First-principles data

| compound | space group | system | method | remark | net spin moment of the cell [μB] | largest spin moment on one atom [μB] |
|---|---|---|---|---|---|---|
| InSiTe3 | P-31m | Bi_Si, with 8.33% bismuth | r2SCAN+D3(BJ) | doubtful | 0.500 | 0.094 |